Computed values

Compound	Case	Theory	Remark	Minimum bond distance r_min(Zn–O) [Å]	Distance from Zn to its farthest bonded O neighbor [Å]	Bond length between surface Zn and adsorbate O [Å]
hydroxylated wurtzite ZnO(0001), with 5.6 bridging OH per nm²	surface Zn atom (bonded to 4 O, and to O of the adsorbate; 1.1 Å below the adsorbate-free surface's top heavy atom; one of 2 alike) beside the adsorbed product of the step OH* + MeOH → OMe* + H2O, coverage 0.92 per nm²	r2SCAN+rVV10	the slab has an unscreened polarization field; the product may have lower forms	1.98	2.19	2.22